Simulation summary

* 2H-NbLiS₂ [P6₃/mmc, no. 194], (0001) face: r2SCAN specific surface energy 0.7 J m-2
* orthorhombic IrFe₅ [Cmmm, no. 65], (331) face: r2SCAN specific surface energy 2.7 J m-2
* rhombohedral BiSb₃Te₆ [R3m, no. 160], (0001) face: r²SCAN+rVV10 specific surface energy 0.2 J m-2
* monoclinic TaI₄ [C2/m, no. 12], (301) face: r²SCAN+rVV10 specific surface energy 0.2 J m-2